{"compound": "iPrOH adsorbed on dried amorphous SiO2, with strained, exposed Si and 1.4 free OH per nm²", "system": "coverage 0.69 per nm², reacted: split into C3H7O (on Si) and H (on O), 1 O-H bond opened", "method": "rev-vdW-DF2//r2SCAN+rVV10", "remark": "the same calculation in r2SCAN+rVV10 missed its lab check; one small patch, and a learned potential made the glass; the surface is metastable, as it has a lower form; other products may be lower", "reactive adsorption energy relative to the gas-phase molecule (negative = exothermic) [eV]": -2.25}
{"compound": "InP", "space_group": "F-43m", "system": "Be substituting for In at an intrinsic stacking fault (ISF) on (111), in the q = -1 charge state", "method": "HSE06 on r2SCAN geometries (VASP)", "remark": "not checked against measurements; uncertain by about 0.005 eV from the potential step across the fault", "dopant segregation energy at the site closest to the fault plane, taken from the side of the polar fault with the lower dopant energy, negative values meaning segregation is favored [eV]": 0.051, "minimum segregation energy over sites near the planar fault, for the side of the polar fault on which the defect has the lower energy, negative if bound to the fault [eV]": 0.034}
{"compound": "wurtzite AlN", "space_group": "P63mc", "system": "nitrogen monovacancy adjacent to a magnesium substitutional on aluminum, minimum-energy configuration at every charge state", "method": "HSE06 hybrid DFT", "remark": "not checked against measurements", "formation enthalpy change ΔHf of the defect (q = +1, EF = E_VBM) at -1.5% hydrostatic volumetric strain [meV]": 130, "formation enthalpy change ΔHf of the defect (q = +1, EF = E_VBM) at +1.5% hydrostatic volumetric strain [meV]": -138, "ΔE_form (-2% biaxial strain, (001) plane, q = +1, EF at VBM) [meV]": 93, "ΔE_form (+2% biaxial strain, (001) plane, q = +1, EF at VBM) [meV]": -189, "formation energy at -1% strain under [100] uniaxial stress relative to the unstrained crystal, charge state +1, energetically most favourable orientation, Fermi level at the valence band maximum [meV]": 13, "formation energy at +1% strain under [100] uniaxial stress relative to the unstrained crystal, charge state +1, energetically most favourable orientation, Fermi level at the valence band maximum [meV]": -34}
{"compound": "gaseous OsH2", "system": "name: osmium dihydride", "method": "binary-encounter-Bethe (BEB) theory on Hartree-Fock orbitals with an ωB97M-V threshold", "remark": "not checked against measurements; Hartree-Fock's electronic state may differ from DFT's", "total electron-impact ionization cross section at 70 eV [Å²]": 7.58, "total electron-impact ionization cross section at 100 eV [Å²]": 7.22, "total electron-impact ionization cross section at 200 eV [Å²]": 5.64, "total electron-impact ionization cross section at 500 eV [Å²]": 3.29, "total electron-impact ionization cross section at 1000 eV [Å²]": 1.99}